Computed values

Formula; Space group; Method; Remark; Mixing enthalpy with respect to P-3m1 SrAu2AgAl2 and P-3m1 SrAu2ZnAl2 [meV atom⁻¹]
Sr2Au4ZnAgAl4; C2/m; LDA; doubtful: it includes the strain energy of another functional's geometry; -4.480